Relaxed structures from a DFT study of these cases:
- interstitial O in Al3Ir (P63/mmc)
- interstitial O next to a vacancy of Al in Al3Ir (P63/mmc)
- interstitial O next to a vacancy of Ir in Al3Ir (P63/mmc)

They can include metastable forms and reference structures, such as a clean host or a free molecule. Learned potentials proposed many of the starting structures, and made any amorphous part.

A periodic cell (Al144Ir47O), relaxed in r2SCAN:
192
Lattice="0 14.7977 0 -12.8152 -7.3988 0 0 0 15.4916" pbc="T T T"
O -11.412 -4.435 0.315
Al -10.68 8.604 0.452
Al -8.611 -2.56 0.636
Al -4.314 -2.447 0.629
Al -2.29 1.109 0.607
Al -6.404 1.213 0.622
Al -10.717 1.268 0.624
Al -8.489 4.873 0.611
Al -4.2 4.9 0.645
Al -12.766 5.053 0.631
Al -0.076 5.186 0.574
Al -6.333 8.618 0.621
Al -2.132 8.664 0.625
Al -8.514 7.379 1.812
Ir -10.74 -1.266 1.942
Ir -6.443 -1.242 1.947
Ir -2.145 -1.187 1.95
Al -8.592 -0.029 1.898
Al 0 0.295 1.863
Ir -12.804 2.506 1.941
Ir -8.529 2.455 1.94
Ir -4.206 2.456 1.944
Al -1.84 3.552 1.873
Ir -6.39 6.147 1.925
Ir -10.662 6.176 1.932
Ir -8.531 9.84 1.941
Ir -4.256 9.881 1.941
Al -2.118 11.149 1.906
Al -10.841 -3.808 1.977
Al -4.319 -0.015 2.008
Al -10.669 3.728 1.953
Al -6.356 3.679 1.962
Ir -2.131 6.178 1.951
Al -4.257 7.39 1.959
Al -0.012 7.465 1.992
Al -6.421 11.087 1.953
Al -8.604 -2.484 3.241
Al -4.144 4.868 3.24
Al -8.511 4.966 3.241
Al -10.531 8.547 3.209
Al -0.013 12.452 3.229
Al -6.467 1.202 3.263
Al -2.173 1.214 3.324
Al -10.669 1.265 3.263
Al -0.012 5.009 3.282
Al -6.428 8.598 3.251
Al -2.139 8.69 3.261
Al -4.282 12.307 3.263
Al -12.708 -4.957 3.83
Al -6.444 -1.267 4.497
Al -10.703 -1.193 4.504
Al -2.189 -1.236 4.514
Al -4.319 2.427 4.509
Al -12.808 2.543 4.485
Al -8.544 2.501 4.503
Al -10.663 6.147 4.485
Al -6.329 6.123 4.475
Al -2.13 6.229 4.508
Al -8.521 9.868 4.493
Al -4.296 9.85 4.504
Al -2.073 3.66 5.637
Al -10.742 -3.715 5.687
Al -0.021 0.074 5.662
Al -6.428 -3.712 5.84
Ir -8.58 -2.483 5.802
Ir -4.3 -2.477 5.813
Al -8.571 -0.005 5.804
Al -4.325 -0.02 5.848
Ir -6.444 1.225 5.811
Ir -10.686 1.265 5.812
Al -10.68 3.726 5.842
Al -6.388 3.694 5.846
Ir -8.523 4.928 5.795
Ir -4.228 4.911 5.795
Al -8.526 7.388 5.764
Al -0.009 7.452 5.823
Ir -10.649 8.617 5.795
Ir -6.397 8.618 5.804
Ir -2.147 8.671 5.811
Al -2.14 11.128 5.816
Ir 0 12.384 5.792
Ir -2.222 1.192 5.877
Ir -0.004 5.017 5.851
Al -4.258 7.39 5.853
Al -0.027 2.476 6.95
Al -8.581 -4.943 7.109
Al -10.695 -1.253 7.131
Al -6.442 -1.234 7.139
Al -2.116 -1.202 7.139
Al -8.545 2.448 7.132
Al -4.213 2.485 7.136
Al -2.115 6.107 7.128
Al -10.698 6.214 7.101
Al -6.435 6.18 7.119
Al -4.26 9.88 7.134
Al -0.015 9.879 7.131
Al -10.733 -6.129 8.327
Al -12.796 -2.501 8.371
Al -8.556 -2.489 8.367
Al -4.277 -2.447 8.372
Al -10.692 1.232 8.373
Al -6.381 1.247 8.365
Al -2.105 1.238 8.387
Al -12.795 4.942 8.358
Al -8.569 4.918 8.354
Al -4.296 4.953 8.356
Al -2.142 8.601 8.363
Al -6.402 8.655 8.361
Al -2.137 3.701 9.636
Ir -10.688 6.154 9.646
Al -8.555 7.402 9.626
Ir -12.813 -4.933 9.671
Ir -8.542 -4.923 9.656
Al -10.678 -3.703 9.704
Al -6.401 -3.69 9.7
Ir -10.673 -1.245 9.69
Ir -6.399 -1.225 9.694
Al -8.539 -0.003 9.656
Al -4.255 0.012 9.717
Ir -8.544 2.462 9.683
Ir -4.272 2.478 9.692
Al -10.683 3.685 9.707
Al -6.415 3.705 9.693
Ir -6.416 6.168 9.673
Ir -2.146 6.161 9.682
Al -12.812 7.397 9.689
Al -4.283 7.404 9.707
Al -0.002 7.38 9.7
Ir -4.27 9.87 9.684
Ir -0.003 9.855 9.688
Al -2.133 11.098 9.65
Ir -2.122 13.568 9.699
Al -10.678 8.618 10.935
Al -8.534 -2.446 11.019
Al -10.664 1.171 11.022
Al -6.421 1.231 11.004
Al -2.08 1.297 11.013
Al -4.239 4.912 10.998
Al -0.032 4.872 10.999
Al -8.558 4.952 11.002
Al -6.452 8.637 11.009
Al -2.14 8.655 11.001
Al -4.221 12.34 11.018
Al -0.025 12.313 11.008
Al -8.65 -4.898 12.233
Al -6.375 -1.233 12.246
Al -12.796 2.447 12.243
Al -4.26 2.435 12.241
Al -8.549 2.474 12.235
Al -6.358 6.128 12.224
Al -10.747 6.2 12.215
Al -2.105 6.183 12.229
Al -4.293 9.865 12.233
Al -10.725 -1.373 12.261
Al -2.067 -1.138 12.259
Al -12.72 -4.961 12.392
Ir -10.54 8.521 13.404
Al -6.438 -3.704 13.531
Al -8.57 -0.03 13.495
Ir -2.17 1.246 13.539
Al -10.681 3.722 13.541
Al -2.12 3.711 13.546
Ir -0.014 4.973 13.521
Al -8.454 7.338 13.459
Al -4.251 7.405 13.537
Al -2.133 11.126 13.486
Ir -8.615 -2.512 13.588
Ir -4.297 -2.475 13.57
Al -12.808 0.024 13.591
Al -4.276 -0.015 13.602
Ir -6.422 1.194 13.561
Ir -10.68 1.26 13.57
Al -6.386 3.663 13.558
Ir -8.501 4.879 13.555
Ir -4.259 4.928 13.562
Ir -6.362 8.627 13.561
Ir -2.126 8.661 13.561
Ir -0.001 12.391 13.575
Al -12.77 -7.289 13.86
Al -10.783 -3.829 13.987
Al -10.569 6.145 14.841
Al -6.486 -1.262 14.883
Al -10.655 -1.187 14.873
Al -8.546 2.422 14.863
Al -4.276 2.473 14.869
Al -6.359 6.138 14.87
Al -2.186 6.225 14.856
Al -8.448 9.763 14.852
Al -4.248 9.898 14.862
Al -0.018 9.948 14.882
Al -2.157 13.497 14.873
Al -0.334 2.569 15.267
